Relaxed structures from a DFT study of these cases:
- an N vacancy with added F near the interface of Si3N4 on Si(001)
- an N vacancy near the interface of Si3N4 on Si(001)

They can include metastable forms and reference structures, such as a clean host or a free molecule. Learned potentials proposed many of the starting structures, and made any amorphous part.

A periodic cell (FH18N71Si163, charge -1, net moment 1 μB), relaxed in r2SCAN:
253
Lattice="11.5491 0 0 0 11.5491 0 0.5542 0.4135 28.1478" pbc="T T T"
N 6.866 3.508 0.022
N 11.41 5.021 0.05
Si 6.582 8.924 0.072
H 0.116 5.983 0.24
N 6.591 10.61 0.16
N 4.043 3.924 0.444
N 4.171 0.209 0.58
Si 9.732 0.45 0.812
Si 9.944 4.543 0.967
Si 9.734 8.454 0.984
Si 2.481 3.463 1.135
Si 5.642 3.785 1.207
Si 2.558 11.518 1.244
Si 2.817 7.725 1.327
Si 5.655 11.399 1.429
Si 5.21 7.819 1.556
Si 9.979 2.367 2.222
Si 2.127 5.664 2.34
Si 9.78 6.375 2.369
Si 5.885 5.792 2.51
Si 9.633 10.199 2.486
Si 5.992 1.912 2.58
Si 2.16 9.636 2.577
Si 2.268 1.811 2.698
Si 5.711 9.664 2.942
Si 8.036 2.166 3.722
Si 0.187 6.051 3.703
Si 0.205 2.15 3.793
Si 7.876 6.045 3.765
Si 0.098 9.883 3.772
Si 3.962 5.768 3.888
Si 7.823 9.847 3.954
Si 4.141 1.935 4.053
Si 3.831 9.73 4.226
Si 0.18 4.11 5.117
Si 7.925 4.081 5.12
Si 0.161 7.924 5.146
Si 0.159 0.225 5.199
Si 7.886 0.273 5.224
Si 7.847 7.884 5.239
Si 4.036 3.928 5.307
Si 3.936 7.696 5.325
Si 3.993 0.124 5.49
Si 9.822 4.065 6.521
Si 9.799 0.186 6.601
Si 2.054 4.036 6.574
Si 6.01 4.04 6.563
Si 2.009 7.846 6.622
Si 5.92 7.841 6.598
Si 9.8 7.862 6.554
Si 2.003 0.204 6.693
Si 6 0.194 6.681
Si 9.798 2.157 7.915
Si 9.797 5.957 7.939
Si 9.786 9.775 7.945
Si 2.027 2.157 7.99
Si 5.96 2.155 7.978
Si 2.037 5.937 7.971
Si 5.949 5.939 7.962
Si 2.05 9.771 7.977
Si 5.952 9.763 7.968
Si 3.994 2.164 9.301
Si 7.893 2.164 9.312
Si 11.691 5.947 9.346
Si 3.991 5.967 9.296
Si 7.868 5.963 9.314
Si 3.999 9.782 9.308
Si 7.862 9.751 9.334
Si 11.692 9.755 9.349
Si 11.671 2.16 9.351
Si 3.994 0.194 10.6
Si 7.864 0.196 10.595
Si 11.692 0.184 10.625
Si 3.977 4.08 10.689
Si 7.855 4.079 10.714
Si 11.692 4.073 10.745
Si 7.842 7.835 10.742
Si 3.989 7.86 10.708
Si 11.697 7.837 10.756
Si 5.928 0.237 11.92
Si 2.076 0.219 11.959
Si 5.894 4.103 12.047
Si 9.77 11.687 11.957
Si 2.084 4.098 12.1
Si 9.769 4.091 12.088
Si 5.892 7.848 12.106
Si 9.761 7.806 12.112
Si 2.089 7.854 12.127
Si 5.852 2.14 13.309
Si 9.774 2.074 13.253
Si 2.048 9.879 13.341
Si 5.95 9.89 13.283
Si 2.108 2.119 13.353
Si 9.756 9.786 13.356
Si 5.846 5.933 13.563
Si 9.765 5.938 13.593
Si 2.105 5.955 13.603
Si 7.827 2.025 14.519
Si 11.683 2.051 14.591
Si 4.025 10.056 14.585
Si 7.828 9.771 14.695
Si 11.67 9.812 14.711
Si 3.991 2.212 14.782
Si 7.771 5.862 14.929
Si 11.722 5.956 14.99
Si 3.989 5.953 15.12
Si 4.078 8.252 15.983
Si 7.802 11.756 15.954
Si 11.594 11.756 16.019
Si 3.983 0.32 16.145
Si 7.836 3.74 16.064
Si 11.665 3.821 16.093
Si 7.738 7.889 16.153
Si 11.796 8.016 16.243
Si 3.962 3.825 16.551
H 9.56 9.82 17.174
Si 9.645 0.697 17.308
Si 9.749 3.17 17.288
Si 9.704 8.33 17.32
Si 1.946 0.295 17.388
Si 2.298 8.771 17.38
Si 5.987 11.743 17.447
Si 5.88 8.583 17.455
Si 6.153 3.153 17.617
Si 1.76 3.354 17.712
N 6.041 10.169 18.195
N 2.059 10.319 18.267
N 1.578 1.686 18.468
N 6.252 1.549 18.571
N 2.712 7.587 18.575
N 5.622 7.495 18.776
N 9.728 4.027 18.881
N 6.59 4.318 18.892
N 1.254 4.584 18.91
H 11.542 7.296 18.944
H 6.745 10.117 18.94
H 6.4 6.894 19.021
N 3.885 5.307 19.296
Si 4.126 6.986 19.397
Si 9.898 11.162 19.427
N 11.117 9.907 19.472
F 4.312 2.986 19.644
Si 1.313 7.455 19.58
Si 9.816 8.72 19.63
Si 8.147 4.088 19.677
Si 11.269 4.269 19.742
Si 1.231 10.208 19.815
Si 5.162 4.359 19.886
Si 0.765 1.395 20.037
N 10.656 0.872 20.247
Si 2.394 4.993 20.196
N 8.731 10.07 20.16
Si 6.407 1.651 20.371
H 10.043 1.662 20.411
N 7.777 2.658 20.643
N 0.462 2.95 20.617
N 1.635 8.821 20.62
N 1.701 6.413 20.824
N 1.599 11.591 20.82
H 4.062 10.223 20.874
N 9.306 7.753 20.999
N 8.329 5.073 21.111
N 4.156 7.185 21.192
H 6.13 8.501 21.154
N 10.917 5.07 21.268
N 5.622 4.878 21.458
H 6.538 5.33 21.471
N 6.107 0.408 21.553
Si 2.587 7.767 21.553
Si 8.354 9.184 21.628
N 3.036 4.384 21.706
Si 9.58 6.152 21.692
N 6.636 9.09 21.813
N 4.015 10.352 21.887
Si 11.26 3.485 22.031
Si 8.31 3.593 22.007
Si 4.271 5.655 22.131
Si 5.065 1.757 22.181
Si 2.712 11.483 22.212
N 3.299 1.573 22.279
Si 5.728 10.462 22.344
N 9.79 2.775 22.374
H 11.62 8.755 22.506
Si 2.563 3.08 22.745
H 11.053 11.541 22.805
N 11.335 7.962 23.071
N 2.441 8.074 23.146
N 0.867 2.993 23.164
N 8.991 9.52 23.251
N 9.312 6.402 23.431
N 7.998 3.795 23.713
N 4.273 5.897 23.846
Si 9.845 8.069 23.847
N 2.147 10.846 23.805
N 10.926 11.496 23.816
N 8.254 0.912 23.882
N 5.498 1.952 23.875
Si 9.118 2.392 23.9
Si 1.134 7.416 23.949
N 6.096 10.756 24.044
N 1.399 5.769 24.055
H 4.457 7.909 24.235
Si 9.265 11.053 24.198
N 3.142 3.496 24.292
Si 2.696 9.246 24.337
Si 6.63 0.812 24.491
H 0.643 5.248 24.495
Si 8.416 5.309 24.489
Si 2.869 5.163 24.69
N 4.324 8.794 24.714
Si 12.023 2.728 24.798
Si 0.837 11.528 24.772
N 7.067 6.28 24.886
N 10.313 2.501 25.042
Si 5.518 5.618 24.992
Si 4.498 2.759 25.053
N 1.429 8.421 25.346
Si 5.583 9.725 25.33
N 1.323 1.481 25.521
N 10.121 8.375 25.571
N 5.258 4.117 25.766
N 11.978 4.077 25.854
N 8.84 10.809 25.877
N 9.139 4.856 26.013
N 11.923 10.706 26.149
N 6.604 0.962 26.225
Si 10.345 3.703 26.231
N 3.945 1.719 26.317
N 6.999 8.811 26.301
Si 11.685 9.029 26.275
N 2.84 5.3 26.433
Si 6.782 7.047 26.446
Si 8.838 9.196 26.372
N 5.201 6.497 26.542
N 4.758 10.553 26.544
Si 2.324 1.71 26.937
Si 5.048 0.613 27.012
Si 4.458 5.036 27.044
H 4.046 10.019 27.024
Si 1.436 4.567 27.123
Si 8.03 11.907 27.064
H 10.332 3.234 27.614
Si 8.6 5.052 27.682
N 7.803 6.55 27.686
Si 12.016 11.073 27.831
N 9.061 1.322 27.903
N 2.064 3.179 27.92
H 2.994 8.323 28.042
N 11.616 9.245 28.036
N 2.056 11.881 27.992
H 7.76 2.953 28.126
H 8.387 7.281 28.084
N 8.859 8.965 28.078

A periodic cell (FH18N71Si163, charge -2), relaxed in r2SCAN:
253
Lattice="11.5491 0 0 0 11.5491 0 0.5542 0.4135 28.1478" pbc="T T T"
N 6.837 3.493 0.044
N 11.391 5.03 0.067
Si 6.586 8.896 0.077
H 0.041 6.014 0.204
N 6.609 10.577 0.212
N 4.008 3.94 0.471
N 4.159 0.158 0.603
Si 9.734 0.439 0.83
Si 9.93 4.527 0.972
Si 9.744 8.435 0.993
Si 2.445 3.479 1.15
Si 5.611 3.78 1.219
Si 2.802 7.729 1.336
Si 2.544 11.512 1.266
Si 5.645 11.37 1.451
Si 5.196 7.814 1.565
Si 9.973 2.362 2.231
Si 2.1 5.673 2.349
Si 9.766 6.362 2.377
Si 5.863 5.789 2.519
Si 9.625 10.188 2.494
Si 5.97 1.902 2.585
Si 2.141 9.634 2.594
Si 2.255 1.817 2.707
Si 5.695 9.648 2.965
Si 8.019 2.17 3.72
Si 0.167 6.058 3.714
Si 0.194 2.155 3.804
Si 7.856 6.051 3.768
Si 0.082 9.888 3.787
Si 3.939 5.778 3.894
Si 7.811 9.847 3.96
Si 4.125 1.943 4.062
Si 3.812 9.736 4.239
Si 0.164 4.118 5.122
Si 7.906 4.087 5.117
Si 0.142 0.235 5.209
Si 7.868 0.28 5.223
Si 0.14 7.932 5.154
Si 7.828 7.889 5.246
Si 4.015 3.939 5.309
Si 3.914 7.703 5.334
Si 3.971 0.135 5.498
Si 9.801 4.08 6.519
Si 9.778 0.202 6.604
Si 2.037 4.051 6.578
Si 5.99 4.059 6.558
Si 1.987 7.863 6.628
Si 5.899 7.859 6.601
Si 9.779 7.879 6.559
Si 1.985 0.223 6.702
Si 5.981 0.209 6.681
Si 9.774 2.176 7.914
Si 9.774 5.974 7.936
Si 2.007 2.179 7.998
Si 5.934 2.176 7.971
Si 2.015 5.954 7.97
Si 5.925 5.957 7.958
Si 2.029 9.791 7.982
Si 5.932 9.783 7.972
Si 9.765 9.794 7.95
Si 3.977 2.195 9.305
Si 7.864 2.193 9.303
Si 11.644 2.189 9.349
Si 3.969 5.997 9.291
Si 7.844 5.988 9.304
Si 11.668 5.971 9.338
Si 3.979 9.811 9.311
Si 7.842 9.777 9.338
Si 11.672 9.782 9.352
Si 3.974 0.225 10.601
Si 7.833 0.233 10.587
Si 11.668 0.216 10.623
Si 3.955 4.119 10.69
Si 7.826 4.108 10.701
Si 11.658 4.106 10.739
Si 3.968 7.888 10.707
Si 7.82 7.856 10.735
Si 11.683 7.859 10.747
Si 9.736 0.189 11.943
Si 5.906 0.271 11.926
Si 2.053 0.262 11.955
Si 5.877 4.156 12.044
Si 2.051 4.138 12.085
Si 9.73 4.128 12.079
Si 9.745 7.825 12.093
Si 2.069 7.887 12.127
Si 5.872 7.879 12.103
Si 9.744 2.122 13.254
Si 2.069 2.17 13.343
Si 5.814 2.194 13.293
Si 9.719 9.818 13.301
Si 2.027 9.922 13.33
Si 5.929 9.917 13.284
Si 2.087 5.982 13.597
Si 5.839 5.982 13.578
Si 9.736 5.969 13.59
Si 7.785 2.1 14.498
Si 11.654 2.107 14.6
Si 4.003 10.08 14.581
Si 7.827 9.789 14.679
Si 11.61 9.872 14.65
Si 3.951 2.288 14.76
Si 7.764 5.96 14.964
Si 11.695 5.963 14.966
Si 3.973 5.975 15.112
Si 7.802 0.24 15.872
Si 11.539 0.244 15.996
Si 7.824 3.821 16.042
Si 4.04 8.252 15.959
Si 3.961 0.391 16.083
Si 11.695 3.855 16.142
Si 11.685 8.049 16.123
Si 7.757 7.992 16.25
Si 3.974 3.861 16.584
Si 2.148 8.672 17.231
Si 1.923 0.261 17.306
Si 5.995 0.285 17.334
Si 9.589 0.792 17.272
Si 9.731 3.253 17.272
H 9.697 9.927 17.298
Si 9.756 8.427 17.428
Si 5.81 8.659 17.462
Si 6.192 3.239 17.639
Si 1.809 3.324 17.781
N 1.986 10.258 18.098
N 5.958 10.283 18.127
N 1.623 1.621 18.425
N 6.374 1.604 18.449
N 2.381 7.406 18.36
N 6.628 4.491 18.834
N 5.412 7.714 18.84
N 9.719 4.071 18.872
H 11.379 6.575 18.86
N 1.301 4.465 19.043
H 5.398 10.286 18.979
H 6.136 7.078 19.154
N 3.881 5.441 19.337
Si 1.001 7.318 19.398
Si 3.87 7.251 19.466
Si 9.206 11.593 19.538
Si 8.141 4.189 19.678
F 4.564 3.042 19.785
Si 11.269 4.158 19.762
Si 10.12 8.663 19.752
Si 1.742 9.957 19.794
Si 0.797 1.181 19.936
Si 5.218 4.52 19.864
N 11.857 8.863 19.865
N 10.877 11.818 19.975
Si 7.133 1.248 20.111
Si 2.415 5.104 20.233
N 9.118 9.997 20.249
N 3.035 8.958 20.278
N 11.813 2.683 20.529
N 7.647 2.798 20.605
H 11.039 11.122 20.691
N 1.701 6.602 20.769
N 1.748 11.429 20.795
H 6.274 8.896 20.863
N 9.368 7.686 21.03
N 8.375 5.079 21.153
N 10.973 4.934 21.321
N 4.233 7.067 21.349
H 3.946 9.863 21.271
N 6.171 0.662 21.506
N 5.668 4.851 21.488
H 6.527 5.399 21.539
Si 2.759 7.829 21.507
Si 8.462 9.153 21.626
N 2.969 4.438 21.747
Si 9.641 6.1 21.738
N 6.746 9.322 21.662
Si 11.19 3.269 21.979
Si 8.269 3.57 21.997
N 4.168 10.502 22.081
Si 4.299 5.59 22.185
Si 2.81 11.532 22.246
N 3.329 1.622 22.254
Si 5.121 1.935 22.252
N 9.698 2.628 22.348
Si 5.845 10.659 22.316
H 11.536 8.685 22.445
Si 2.564 3.077 22.733
H 11.053 11.506 22.863
N 2.314 8.329 22.998
N 0.854 2.943 23.122
N 11.31 7.917 23.062
H 0.989 5.311 23.276
N 9.001 9.477 23.297
N 9.324 6.363 23.474
N 7.997 3.785 23.717
Si 9.099 2.382 23.918
N 4.284 5.856 23.894
Si 1.166 7.484 23.893
Si 9.848 8.023 23.884
N 2.167 10.957 23.858
N 10.913 11.479 23.869
N 8.255 0.903 23.976
N 5.46 1.882 23.991
N 1.456 5.838 24.002
H 4.467 7.962 24.121
N 6.209 10.752 24.058
Si 9.254 11.028 24.248
N 3.095 3.478 24.317
Si 2.714 9.343 24.286
Si 8.41 5.286 24.508
Si 6.639 0.802 24.58
Si 2.853 5.157 24.7
N 4.319 8.797 24.683
Si 0.489 2.781 24.786
Si 0.835 11.565 24.811
N 7.063 6.257 24.919
N 10.326 2.546 25.016
Si 5.514 5.596 25.031
Si 4.456 2.744 25.105
N 1.47 8.438 25.311
Si 5.592 9.722 25.287
N 1.275 1.519 25.575
N 10.15 8.355 25.6
N 5.224 4.101 25.815
N 11.984 4.127 25.832
N 8.855 10.787 25.934
N 9.117 4.839 26.041
Si 10.368 3.731 26.218
N 11.95 10.697 26.173
N 6.601 0.949 26.307
N 7.013 8.791 26.322
Si 11.721 9.016 26.269
N 3.912 1.716 26.38
N 2.816 5.336 26.439
Si 8.858 9.167 26.398
Si 6.782 7.032 26.47
N 4.767 10.538 26.521
N 5.2 6.492 26.576
Si 5.024 0.593 27.034
Si 2.286 1.729 26.977
H 4.034 9.995 26.958
Si 1.41 4.595 27.113
Si 4.428 5.049 27.067
Si 8.032 11.884 27.114
H 10.369 3.24 27.6
Si 8.579 5.025 27.698
N 7.789 6.528 27.724
N 9.056 1.32 27.938
N 2.033 3.212 27.939
Si 12.013 11.057 27.851
N 11.629 9.225 28.046
N 2.031 11.894 28.031
H 7.72 2.936 28.139
H 8.391 7.252 28.106
H 2.981 8.332 28.053
N 8.865 8.931 28.102

A periodic cell (FH18N71Si163, charge -2), relaxed in r2SCAN:
253
Lattice="11.5491 0 0 0 11.5491 0 0.5542 0.4135 28.1478" pbc="T T T"
N 6.866 3.506 0.017
N 11.409 5.017 0.044
Si 6.587 8.92 0.078
N 6.591 10.606 0.156
H 0.132 5.97 0.257
N 4.045 3.917 0.441
N 4.173 0.203 0.575
Si 9.734 0.446 0.815
Si 9.946 4.54 0.97
Si 9.738 8.449 0.986
Si 2.483 3.461 1.136
Si 5.645 3.781 1.208
Si 2.559 11.513 1.244
Si 2.821 7.722 1.325
Si 5.656 11.395 1.431
Si 5.211 7.811 1.554
Si 9.982 2.365 2.223
Si 2.132 5.662 2.34
Si 9.784 6.373 2.369
Si 5.889 5.786 2.511
Si 9.638 10.197 2.485
Si 5.994 1.908 2.579
Si 2.161 9.63 2.575
Si 2.268 1.806 2.695
Si 5.714 9.656 2.939
Si 8.038 2.163 3.719
Si 0.191 6.046 3.703
Si 0.207 2.145 3.793
Si 7.88 6.039 3.764
Si 0.102 9.878 3.773
Si 3.966 5.766 3.887
Si 7.826 9.841 3.949
Si 4.141 1.932 4.049
Si 3.834 9.722 4.222
Si 0.185 4.106 5.118
Si 7.929 4.075 5.122
Si 0.166 7.919 5.149
Si 0.161 0.22 5.201
Si 7.89 0.268 5.221
Si 7.85 7.879 5.24
Si 4.038 3.924 5.308
Si 3.937 7.691 5.33
Si 3.995 0.118 5.484
Si 9.828 4.059 6.522
Si 9.801 0.181 6.6
Si 2.058 4.029 6.578
Si 6.014 4.037 6.564
Si 2.01 7.838 6.628
Si 5.923 7.837 6.6
Si 9.803 7.857 6.555
Si 2.008 0.196 6.692
Si 6.001 0.189 6.678
Si 9.803 2.15 7.912
Si 9.799 5.951 7.938
Si 9.786 9.772 7.941
Si 2.036 2.148 7.989
Si 5.962 2.149 7.976
Si 2.041 5.929 7.976
Si 5.951 5.933 7.963
Si 2.052 9.766 7.978
Si 5.953 9.76 7.966
Si 4 2.156 9.303
Si 7.898 2.16 9.309
Si 11.677 2.153 9.349
Si 11.692 5.942 9.347
Si 3.995 5.96 9.3
Si 7.871 5.958 9.314
Si 7.863 9.747 9.332
Si 4.001 9.776 9.31
Si 11.691 9.753 9.348
Si 3.998 0.187 10.605
Si 7.866 0.192 10.595
Si 11.695 0.179 10.629
Si 3.982 4.071 10.694
Si 7.857 4.072 10.715
Si 11.696 4.065 10.745
Si 7.841 7.832 10.743
Si 3.989 7.854 10.712
Si 11.697 7.836 10.754
Si 5.933 0.231 11.922
Si 2.079 0.215 11.962
Si 5.901 4.096 12.048
Si 9.77 11.684 11.958
Si 2.086 4.094 12.1
Si 9.772 4.085 12.086
Si 5.893 7.841 12.107
Si 9.762 7.802 12.108
Si 2.087 7.851 12.125
Si 5.853 2.134 13.312
Si 9.772 2.069 13.257
Si 2.052 9.874 13.342
Si 5.954 9.883 13.282
Si 2.109 2.116 13.356
Si 9.759 9.781 13.354
Si 5.846 5.926 13.564
Si 9.769 5.934 13.586
Si 2.103 5.955 13.601
Si 7.827 2.02 14.528
Si 11.682 2.047 14.594
Si 4.029 10.052 14.587
Si 7.832 9.767 14.695
Si 11.674 9.809 14.713
Si 3.992 2.208 14.787
Si 7.774 5.858 14.928
Si 11.72 5.954 14.991
Si 3.986 5.951 15.123
Si 4.083 8.246 15.983
Si 7.801 11.747 15.96
Si 11.595 11.752 16.021
Si 3.982 0.316 16.148
Si 7.834 3.743 16.068
Si 11.665 3.819 16.095
Si 7.741 7.886 16.152
Si 11.801 8.012 16.246
Si 3.963 3.824 16.55
H 9.554 9.817 17.196
Si 9.644 0.695 17.31
Si 9.75 3.164 17.286
Si 9.706 8.325 17.319
Si 1.948 0.292 17.388
Si 2.303 8.772 17.378
Si 5.883 8.575 17.455
Si 5.983 11.733 17.451
Si 6.149 3.146 17.61
Si 1.762 3.351 17.708
N 6.029 10.159 18.209
N 2.063 10.318 18.275
N 1.58 1.683 18.472
N 6.252 1.54 18.577
N 2.72 7.592 18.581
N 5.637 7.479 18.778
N 9.729 4.022 18.883
N 6.588 4.31 18.896
N 1.255 4.581 18.913
H 6.371 6.793 18.913
H 11.548 7.295 18.944
H 6.739 10.106 18.947
N 3.888 5.304 19.3
Si 4.134 6.984 19.397
Si 9.9 11.158 19.424
N 11.119 9.903 19.478
Si 1.319 7.456 19.579
Si 9.819 8.714 19.628
F 4.304 2.981 19.651
Si 8.147 4.082 19.676
Si 11.271 4.265 19.74
Si 1.233 10.206 19.817
Si 5.161 4.349 19.888
Si 0.766 1.391 20.035
Si 2.395 4.992 20.195
N 8.733 10.065 20.16
N 10.658 0.866 20.251
Si 6.412 1.644 20.368
H 10.045 1.658 20.407
N 7.779 2.653 20.646
N 0.462 2.946 20.617
N 1.635 8.819 20.626
N 1.703 6.412 20.824
N 1.599 11.588 20.825
H 4.063 10.22 20.873
N 9.311 7.749 21.001
N 8.33 5.069 21.112
H 6.141 8.506 21.137
N 4.159 7.183 21.194
N 10.918 5.067 21.269
N 5.622 4.871 21.462
H 6.537 5.327 21.468
N 6.109 0.404 21.555
Si 2.59 7.763 21.554
Si 8.357 9.18 21.625
N 3.035 4.383 21.707
Si 9.58 6.147 21.691
N 6.639 9.085 21.811
N 4.017 10.349 21.887
Si 11.261 3.482 22.03
Si 8.311 3.589 22.007
Si 4.273 5.653 22.13
Si 5.068 1.754 22.18
Si 2.713 11.48 22.211
N 3.302 1.569 22.28
Si 5.731 10.457 22.342
N 9.792 2.773 22.376
H 11.623 8.743 22.497
Si 2.565 3.077 22.744
H 11.054 11.538 22.803
N 11.338 7.958 23.073
N 2.444 8.069 23.147
N 0.869 2.99 23.163
N 8.993 9.516 23.25
N 9.313 6.398 23.431
N 7.998 3.79 23.713
N 4.274 5.894 23.846
Si 9.847 8.064 23.846
N 2.15 10.841 23.805
N 10.929 11.492 23.814
N 8.257 0.908 23.88
N 5.501 1.947 23.874
Si 9.12 2.388 23.9
Si 1.137 7.413 23.95
N 6.099 10.751 24.043
N 1.401 5.765 24.057
H 4.46 7.905 24.232
Si 9.268 11.048 24.197
N 3.144 3.492 24.29
Si 2.699 9.242 24.338
Si 6.632 0.807 24.49
H 0.646 5.245 24.498
Si 8.419 5.304 24.489
Si 2.872 5.159 24.69
N 4.327 8.789 24.712
Si 12.025 2.724 24.797
Si 0.839 11.524 24.772
N 7.069 6.274 24.884
N 10.316 2.496 25.042
Si 5.52 5.613 24.991
Si 4.5 2.754 25.052
N 1.432 8.417 25.346
Si 5.588 9.719 25.329
N 1.326 1.477 25.518
N 10.123 8.371 25.569
N 5.259 4.112 25.764
N 11.98 4.072 25.853
N 8.841 10.804 25.875
N 9.142 4.85 26.012
N 11.924 10.703 26.148
N 6.607 0.958 26.223
Si 10.348 3.698 26.232
N 3.948 1.713 26.313
N 7.002 8.806 26.294
Si 11.687 9.026 26.276
N 2.842 5.297 26.431
Si 6.784 7.044 26.444
Si 8.839 9.191 26.371
N 5.204 6.492 26.54
N 4.76 10.548 26.539
Si 2.328 1.706 26.936
Si 5.051 0.607 27.011
Si 4.461 5.03 27.044
H 4.056 10.011 27.028
Si 1.438 4.562 27.122
Si 8.033 11.903 27.064
H 10.335 3.228 27.614
Si 8.604 5.048 27.683
N 7.809 6.547 27.68
Si 12.018 11.07 27.832
N 9.067 1.317 27.897
N 2.069 3.175 27.915
H 2.996 8.321 28.04
N 11.618 9.241 28.033
N 2.059 11.876 27.988
H 7.759 2.951 28.122
H 8.387 7.278 28.084
N 8.862 8.962 28.075
